Computed values

formula; space group; case; theory; remark; result
α-quartz silica; #154; interstitial Ir (Ir_i), charge +2, spin 1/2, about C1 symmetry, nucleus: O with 2 Si at 1.68 to 1.69 Å and 1 Ir at 2.07 Å, 2.07 Å from the atom with the most spin; HSE06 hybrid DFT; -; "isotropic ¹⁷O hyperfine coupling a -4.06 MHz; axial ¹⁷O hyperfine coupling b (A∥ = a + 2b) -1.39 MHz; quadrupole coupling eQVzz/h of ¹⁷O 6.41 MHz; field-gradient asymmetry η 0.22; net spin on the atom (in its Voronoi cell) 0.003 electrons; net p spin on the atom (in its PAW sphere) 0.002 electrons"
baddeleyite-type hafnium oxide; -; Cu–In complex (Cu_i–In_Hf), charge +1, spin 1/2, about C1 symmetry, nucleus: O with 1 Cu at 1.91 Å, 2 Hf at 2.09 to 2.18 Å and 1 In at 2.24 Å, 1.91 Å from the atom with the most spin; r²SCAN on HSE06 geometries; in a test radical the isotropic part was over 25% off the all-electron value; "isotropic ¹⁷O hyperfine coupling a -44.9 MHz; axial ¹⁷O hyperfine coupling b (A∥ = a + 2b) -17.2 MHz"